Calculated properties

crystal & symmetry & functional & result \\
\hline
TaInS$_{2}$ & P6$_{3}$/mmc, No. 194 & DFT (r2SCAN) & first-neighbor distance r(Ta–S) 2.46 Å; first-neighbor distance r(In–S) 2.85 Å \\
ThCeO$_{4}$ & P4/mmm, No. 123 & DFT (r2SCAN) & first-neighbor distance r(Ce–O) 2.38 Å; first-neighbor distance r(Th–O) 2.41 Å \\
Pd$_{3}$NiTi & C2/m, No. 12 & DFT (r2SCAN) & first-neighbor distance r(Ti–Ni) 2.54 Å; first-neighbor distance r(Ti–Pd) 2.59 Å; Pd–Pd nearest-neighbor distance 2.67 Å \\
Ga$_{5}$Rh$_{4}$Mn & P4/mmm, No. 123 & DFT (r2SCAN) & first-neighbor distance r(Rh–Ga) 2.58 Å; first-neighbor distance r(Mn–Ga) 2.65 Å \\